Within HSE12s, a (010)-oriented film of Cr2 V3 W3 (thickness ≈ 8 Å, indexed as {110} in the underlying tetragonal cell, Mo substituted for the outermost V) is found to have a calculated band gap of 0.00 eV. The (001) surface of Hf2Zn3 in Cmcm (8.4 Å film) was studied in r2SCAN+SOC, where its calculated band gap equals 0.00 eV. the Mo2 Ru1 V3 (010) surface in Cmmm (thickness t = 6.4 Å) was studied in HSE06, where its calculated band gap equals 0.00 eV. SnSi4C2Ge3 in Imm2 was studied in LDA, where its calculated band gap equals 0.00 eV. the Cu2 Mg1 Y2 (100) surface in P4/mbm (thickness t = 7.6 Å) was studied in PBEsol, where its calculated band gap equals 0.00 eV. Within MS-PBEl, a nanosheet of S5 Ti1 in Cmcm (3L) is found to have a calculated band gap of 0.00 eV. Hf2ZrSSe5 in Cm was studied in HSE06+D3, where its calculated band gap equals 1.15 eV. the Nb1 Ta2 (100) surface in I4/mmm (thickness t = 11.5 Å) was studied in HISS+SOC, where its calculated band gap equals 0.00 eV. Within HSE06, the (100) surface of SrCuZn3 in Cmcm (12.0 Å film) is found to have a calculated band gap of 0.00 eV. Within BEEF-vdW, Gd1 Ge1 Pd2 Si1 in Cmcm is found to have a calculated band gap of 0.00 eV. Within HSE06, the (11-20) surface of RuNi3Cu2 in P3m1 (5.1 Å film) is found to have a calculated band gap of 0.00 eV. Cd3 Te4 Zn1 in P-43m was studied in N12-SX, where its calculated band gap equals 1.64 eV.